Simulation summary

- monoclinic Mg$_{4}$NaRh$_{2}$Sr$_{3}$ (Pm, monoclinic), wavelength: 633, thickness: 10: DFT (r2SCAN) minimum plasma energy over polarizations 2.88 eV, second-largest principal plasma energy ħω_p as a fraction of the largest 0.94, reflectance at 633 nm 60 %, −ε$_{1}$/ε$_{2}$ at 633 nm 0.75, color coordinate L* 81, CIE a* 0.00
- MgHf3N4 (Pm-3m): DFT (r2SCAN) minimum plasma energy over polarizations 6.70 eV, solar absorptance of a flat surface 31 %, −ε$_{1}$/ε$_{2}$ at 633 nm 0.93, reflectance at 633 nm 52 %, reflectance contrast between polarisations at 633 nm 0 points, second-largest principal plasma energy ħω_p as a fraction of the largest 1
- AgBr2 (C2/m), wavelength: 700, thickness: 10: DFT (r2SCAN) minimum plasma energy over polarizations 0.35 eV, energy width ΔE of the transparent range above the lowest plasmon resonance 0.61 eV, reflectance at 700 nm 40 %, −ε$_{1}$/ε$_{2}$ at 700 nm 0.32, color coordinate L* 69, CIE a* -3
- B2 RhY (Pm$\bar{3}$m, cubic): DFT (r2SCAN) minimum plasma energy over polarizations 4.71 eV, solar absorptance of a flat surface 40 %, −ε$_{1}$/ε$_{2}$ at 633 nm 0.55, reflectance at 633 nm 55 %, visible light transmittance of a film 10 nm thick 48 %
- MgIn2Te3 (Immm), wavelength: 1064, thickness: 10: DFT (PBEsol) minimum plasma energy over polarizations 3.72 eV, energy width ΔE of the transparent range above the lowest plasmon resonance 0.00 eV, reflectance at 1064 nm 46 %, −ε$_{1}$/ε$_{2}$ at 1064 nm 0.00, color coordinate L* 74, CIE a* -4
- rhombohedral Ba$_{3}$Bi$_{4}$O$_{12}$Rb (R$\bar{3}$c, rhombohedral): DFT (r2SCAN) minimum plasma energy over polarizations 3.61 eV, solar absorptance of a flat surface 53 %, −ε$_{1}$/ε$_{2}$ at 633 nm 0.00, reflectance at 633 nm 1 %, visible light transmittance of a film 10 nm thick 90 %, reflectance contrast between polarisations at 633 nm 0 points
- triclinic IInLi (P$\bar{1}$, triclinic), wavelength: 633, thickness: 10: r2SCAN+rVV10 minimum plasma energy over polarizations 0.07 eV, energy width ΔE of the transparent range above the lowest plasmon resonance 0.00 eV, reflectance at 633 nm 55 %, −ε$_{1}$/ε$_{2}$ at 633 nm 0.39, color coordinate L* 78, CIE a* -3
- tetragonal CsPa$_{2}$S$_{6}$ (P4/mmm, tetragonal): r2SCAN+rVV10 minimum plasma energy over polarizations 2.30 eV, solar absorptance of a flat surface 75 %, −ε$_{1}$/ε$_{2}$ at 633 nm 0.00, reflectance at 633 nm 28 %, visible light transmittance of a film 200 nm thick 1 %, reflectance contrast between polarisations at 633 nm 0 points
- orthorhombic Cl$_{9}$Cu$_{4}$Li$_{13}$ (Cmmm, orthorhombic), wavelength: 729, thickness: 10: DFT (r2SCAN) minimum plasma energy over polarizations 0.00 eV, second-largest principal plasma energy ħω_p as a fraction of the largest 0.83, energy width ΔE of the transparent range above the lowest plasmon resonance 0.14 eV, reflectance at 729 nm 39 %, −ε$_{1}$/ε$_{2}$ at 729 nm 0.00, color coordinate L* 62
- CaSiB5 (P4mm): DFT (r2SCAN) minimum plasma energy over polarizations 3.53 eV, solar absorptance of a flat surface 55 %, −ε$_{1}$/ε$_{2}$ at 800 nm 1.53, reflectance at 800 nm 34 %, visible light transmittance of a film 10 nm thick 73 %, reflectance contrast between polarisations at 800 nm 85 points
- hexagonal MnN$_{3}$Sr$_{3}$ (P6$_{3}$/m, hexagonal), wavelength: 800, thickness: 10: DFT (r2SCAN) minimum plasma energy over polarizations 0.42 eV, second-largest principal plasma energy ħω_p as a fraction of the largest 0.15, energy width ΔE of the transparent range above the lowest plasmon resonance 0.00 eV, reflectance at 800 nm 26 %, −ε$_{1}$/ε$_{2}$ at 800 nm 0.00, color coordinate L* 56
- Li2CaSn2 (I4/mmm), wavelength: 633, thickness: 10: DFT (PBE) minimum plasma energy over polarizations 3.16 eV, lowest plasmon energy 11.86 eV, color coordinate L* 76, hyperbolic window width ΔE 0.00 eV